compound; space group; case; functional; remark; result
Sr2Bi2O2Se3; C2/m; Eu on Bi's site, in the growth that favours it most; r2SCAN with HSE06 band edges; -; formation energy at the VBM for charge state 0 0.69 eV
ZnC2O4; P21/c; Cl atom occupying an O lattice site, 4e position (0.2, 0.2, 0.82), grown under conditions most conducive to this defect; r2SCAN with HSE06 band edges; -; formation energy at the VBM for charge state +1 -0.31 eV
NaVO2F2; P21; Mo atom occupying a vanadium lattice site, under the most favorable growth conditions for the defect; r2SCAN with HSE06 band edges; "further charges may be stable; Its formation energy is below zero at every Fermi level, so either the crystal takes up this defect in bulk, or a competing phase that would limit it isn't listed"; "formation energy at the VBM for charge state +1 -2.95 eV; formation energy at the VBM for charge state 0 -0.20 eV"
HfSnO4; Cmmm; interstitial Hf, under the most favorable growth conditions for the defect; r2SCAN with HSE06 band edges; further charges may be stable; formation energy at the VBM for charge state +4 -6.10 eV
In2O3; Pbcn; vanadium atom occupying an In lattice site, under the most favorable growth conditions for the defect; r2SCAN with HSE06 band edges; further charges may be stable; formation energy at the VBM for charge state +1 -2.49 eV
titanite-type CaGe2O5; C2/c; Eu atom occupying a Ca lattice site, under the most favorable growth conditions for the defect; r2SCAN with HSE06 band edges; -; formation energy at the VBM for charge state 0 0.26 eV
BaNb2O6; Pbam; La atom occupying a Ba lattice site, under the most favorable growth conditions for the defect; r2SCAN with HSE06 band edges; further charges may be stable; formation energy at the VBM for charge state +1 -2.94 eV
BiMgVO5; P21/c; Pb on Bi's site, in the growth that favours it most; r2SCAN with HSE06 band edges; -; formation energy at the VBM for charge state +1 0.09 eV
MgAl2SiN4; I-42m; Gd atom occupying a Mg lattice site, under the most favorable growth conditions for the defect; r2SCAN with HSE06 band edges; further charges may be stable; "formation energy at the VBM for charge state +1 -1.30 eV; formation energy at the VBM for charge state 0 3.10 eV"
LN-type ZnTiO3; -; Cl atom occupying an O lattice site, under the most favorable growth conditions for the defect; r2SCAN with HSE06 band edges; further charges may be stable; formation energy at the VBM for charge state +1 -1.13 eV
pucherite (BiVO4); -; antisite vanadium on the Bi sublattice, under the most favorable growth conditions for the defect; r2SCAN with HSE06 band edges; further charges may be stable; "formation energy at the VBM for charge state +2 -2.34 eV; formation energy at the VBM for charge state +1 -0.66 eV; formation energy at the VBM for charge state 0 1.73 eV; formation energy at the VBM for charge state -1 4.60 eV; formation energy at the VBM for charge state -2 8.80 eV"
Hg(NO3)(OH); P21/c; Ag atom occupying a Hg lattice site, Δμ from equilibrium with the host's decomposition products; r2SCAN+rVV10 with HSE06 band edges; -; "formation energy at the VBM for charge state +1 -0.30 eV; formation energy at the VBM for charge state 0 0.59 eV"
TiGeO4; Cmmm; Nb atom occupying a Ti lattice site, under the most favorable growth conditions for the defect; r2SCAN with HSE06 band edges; further charges may be stable; "formation energy at the VBM for charge state +1 -2.46 eV; formation energy at the VBM for charge state 0 0.28 eV"
BaSr2O3; P-3m1; La on Ba's site, in the growth that favours it most; r2SCAN with HSE06 band edges; further charges may be stable; "formation energy at the VBM for charge state +1 -3.65 eV; formation energy at the VBM for charge state 0 0.49 eV"
Rb2WO4; C2/m; Co atom occupying a W lattice site, under the most favorable growth conditions for the defect; r2SCAN with HSE06 band edges; -; "formation energy at the VBM for charge state +1 0.28 eV; formation energy at the VBM for charge state 0 1.69 eV; formation energy at the VBM for charge state -1 5.01 eV; formation energy at the VBM for charge state -2 9.77 eV; formation energy at the VBM for charge state -3 16.91 eV"
Ca2VO4Cl; Pbcm; Cl on O's site, site 8e at 0.46 0.23 0.62, in the growth that favours it most; r2SCAN with HSE06 band edges; further charges may be stable; formation energy at the VBM for charge state +1 -1.23 eV